MgCu4Sn [F-43m] was studied in HSE06+SOC, where its carrier concentration n = p in the undoped material at 300 K equals 1.6e+21 cm⁻³, its carrier concentration n = p in the undoped material at 600 K equals 1.6e+21 cm⁻³ and its carrier concentration n = p in the undoped material at 900 K equals 1.6e+21 cm⁻³.

Within r²SCAN, SnWO₄ [No. 198] is found to have a static dielectric constant of 14.7.

Within r2SCAN+U and HSE06, GaZrMoO₆ [No. 102] is found to have an elastic modulus c11 of 295 GPa, an elastic modulus c12 of 193 GPa, an elastic modulus c13 of 165 GPa, an elastic modulus c33 of 402 GPa, an elastic modulus c44 of 99.8 GPa and an elastic modulus c66 of 191 GPa.

Within HSE06+SOC, conduction electrons in Hf₂TeS₆ [No. 12] is found to have a max. power factor/τ (Seebeck magnitude ≥ 100 μV/K, T = 600 K) of 17 ×10¹⁰ W/(m K² s).

Within r²SCAN, MgCO₃ [No. 150] is found to have a highest longitudinal-optic (LO) polar mode frequency of 1603 cm-1.

Within r²SCAN, ErAsSe [No. 62] (at 300 K) (remark: metallic, and in good metals electrons carry most of the heat; the lattice part leaves out scattering by electrons, so may be too high) is found to have a lattice thermal conductivity (kL) of 5.6 W/mK, a lattice contribution to thermal conductivity in the isotopically pure limit of 5.8 W/mK, a phonon thermal conductivity for a grain size of 100 nm of 4.4 W/mK, a thermal diffusivity of the lattice of 3.1 mm²/s, a volumetric heat capacity at constant volume of 1.83 MJ/(m³ K) and a heat-capacity-weighted anharmonic phonon linewidth as a percentage of frequency of 0.78.

Within r²SCAN, YMgGaS₄ [No. 74] (at 600 K) is found to have a cubic anharmonic force as a percentage of the harmonic force at classical thermal displacements of 28, a four-phonon percentage of the total scattering rate of heat-carrying phonons of 12 and a wave-like tunneling share of κL in percent of 13.

Cr₄SnSe₈ [No. 216] was studied in r²SCAN, where its average on-site force constant of Cr equals 158 N/m, its average on-site force constant of Sn equals 165 N/m and its average on-site force constant of Se equals 119 N/m.

Within r2SCAN+rVV10, InBr3 [C2/m] is found to have a root-mean-square displacement of In along one axis at 0 K of 0.044 Å and a root-mean-square displacement of Br along one axis at 0 K of 0.051 Å.

Y₂MgSnO₆ [No. 146] was studied in r²SCAN, where its αe equals 1.78, its electron polaron binding energy equals 133 meV, its electron polaron mass equals 0.67 m_0 and its averaged LO-phonon energy ELO equals 73 meV.

Holes in Ag2GeS3 [Cc] was studied in r2SCAN+SOC (remark: The undoped crystal's own electrons and holes change the coefficient by 10 μV/K or more up to 10¹⁹ per cm³ at 900 K, and the second set's often at heavier doping and lower temperature too. Those values, of which some even have their sign reversed, hang on the gap, and on giving electrons and holes the same relaxation time. r2SCAN usually makes a gap too narrow. HSE06 gives these bands a gap of 1.54 eV), where its absolute Seebeck coefficient S(T = 600 K) at doping level N = 1e+18 cm⁻³ equals 731 uV/K, its absolute Seebeck coefficient S(T = 600 K) at doping level N = 1e+19 cm⁻³ equals 536 uV/K, its absolute Seebeck coefficient S(T = 600 K) at doping level N = 1e+20 cm⁻³ equals 339 uV/K and its absolute Seebeck coefficient S(T = 600 K) at doping level N = 1e+21 cm⁻³ equals 150 uV/K.

Within HSE06+SOC, SnS [No. 36] is found to have an intrinsic a-axis conductivity per unit relaxation time (σa/τ) at T = 900 K of 0.00083 ×10¹⁸ per Ω m s, a ratio of b-axis electrical conductivity to relaxation time at 900 K without doping of 0.0019 ×10¹⁸ per Ω m s and an undoped electrical conductivity over relaxation time along the c axis at 900 K of 0.0015 ×10¹⁸ per Ω m s.